First-principles data

| Crystal | Symmetry | Theory | Result |
|---|---|---|---|
| C12H18Dy2N2NiO20 | P-1, no. 2 | r²SCAN+U+rVV10 | bulk modulus K 25 GPa |
| Ti2V3Mn | R-3m, no. 166 | r2SCAN | net spin moment 0.00 μB per atom |
| Ti3Pd2Zn2 | R-3m, no. 166 | r2SCAN | mean Bader charge on titanium atoms 1.08 e; mean Bader charge on palladium atoms -1.32 e; mean Bader charge on zinc atoms -0.29 e |
| ScRh6P4 | P-6, no. 174 | r2SCAN | ρλ along the worst axis 61.1 ×10⁻¹⁶ Ω m² |
| CuZn2WO6 | P1, no. 1 | r²SCAN+U | nearest-neighbour W–O distance 1.84 Å; nearest-neighbour Cu–O distance 1.92 Å; nearest-neighbour Zn–O distance 1.92 Å |
| Hf2FeCo | P4/mmm, no. 123 | r2SCAN | mean Bader charge on hafnium atoms 1.33 e; mean Bader charge on iron atoms -1.32 e; mean Bader charge on cobalt atoms -1.33 e |
| Au2AgIn | Fm-3m | HSE06 | calculated bandgap energy 0.00 eV |
| EuPt2H6 | P4/mmm, no. 123 | r2SCAN | CIELAB lightness 93; CIELAB a* -5; colour coordinate b* 19; C* 19 |
| InVBr3 | Pnma, no. 62 | r²SCAN+U+rVV10 | maximum integrated spin magnetization within an atomic sphere 2.57 μ_B; energy by which the best altermagnetic configuration is favored over the best non-altermagnetic one -2.5 meV per magnetic atom |
| Y4PtSeS2 | P2/m, no. 10 | r2SCAN | Fermi-level density of states g(E_F) in the presence of SOC 0.55 per eV per atom |
| RbSrHgBi | F-43m, no. 216 | r²SCAN+rVV10 | energy above the convex hull 37 meV/atom; cohesive energy (E_coh) 2.17 eV per atom; density ρ 6.84 g/cm³; SOC-corrected formation energy -0.653 eV per atom |
| Cu2CdSnS4 | Pmn2_1, no. 31 | r2SCAN | a-axis hole mass m_h,a 0.95 m₀; b-axis hole mass m_h,b 1.4 m₀; m*_h,∥c 1.8 m₀ |